formula & space group & method & result \\
\hline
Cu7Au & Fm-3m & r2SCAN+rVV10 & ρ_calc 10.96 g/cm3; energy above the lowest-energy combination of other phases 26 meV/atom; cohesive energy 4.09 eV/atom; D(EF) 0.28 per eV per atom \\
Pt5Zn2Si & Pbam & DFT (r2SCAN) & ρ_calc 16.40 g/cm3; energy above the lowest-energy combination of other phases 15 meV/atom; cohesive energy 5.11 eV/atom; D(EF) 0.19 per eV per atom \\
Sr2AlO3Br & P4/nmm & DFT (r2SCAN) & ρ_calc 4.75 g/cm3; energy above the lowest-energy combination of other phases 33 meV/atom; cohesive energy 5.47 eV/atom \\
AgCu7In8S16 & I-4 & hybrid DFT (HSE06) & ρ_calc 4.70 g/cm3; energy above the lowest-energy combination of other phases 4 meV/atom \\